First-principles data

We ran DFT (PBEsol) on a F_i (q = 0) center in wurtzite ZnS [P63mc] (36-atom cell, Zn-rich) and found that its formation energy is -1.2 eV.
We ran DFT (LDA) on zinc-blende BP [F-43m] (remark: doubtful) and found that its static dielectric constant is 9. Experimentally, it has a static permittivity of 11 (cubic, 298 K).
We ran DFT (PBE) on the InSb3Se2Te4 (010) surface [Cm] (6.3 Å film) and found that its mean distance to the nearest neighbour is 2.727 Å, its distance between the film's outermost nuclei is 4.571 Å and its shortest distance between two atoms is 2.517 Å.
We ran DFT (PBE) on a slab model of the (001) surface of Ag2CuAl2 (about 9 Å thick ({110} on the underlying tetragonal axes)) and found that its density of states within about 0.2 eV of the Fermi level is 0.312 states/eV per atom.
We ran DFT (PBE) on a V_Pd (q = 0) center in LaPdCu4 [R3m] (24-atom cell, from the pure elements) (remark: doubtful: it includes the strain energy of another functional's geometry) and found that its formation energy is 1.2 eV.
We ran DFT (PBE) on a neutral Hg-on-Zn antisite in CdHgZnS3 [P3m1] (under +2% of biaxial strain in the (0001) plane (on the ordered crystal's own axes), 24-atom cell, from the pure elements) and found that its formation energy is 1.1 eV.
We ran r2SCAN+SOC on the TiWAl4 (010) surface [Amm2] (7.7 Å film) and found that its density of states within about 0.2 eV of the Fermi level is 0.658 states/eV per atom.
We ran DFT (PBEsol) on the GeSiO4 (010) surface [Pc] (15.3 Å film) and found that its surface energy is 1.7 J/m².